Calculated properties

When hexagonal Co3Ni3Cu [P6_3/m, No. 176] is calculated with r2SCAN, the D(E_F) is 0.91 per eV per atom.
When rhombohedral AcAmN2 [R-3m, No. 166] is calculated with r2SCAN, the d_NN(Am–N) is 2.53 Å and the d_NN(Ac–N) is 2.73 Å.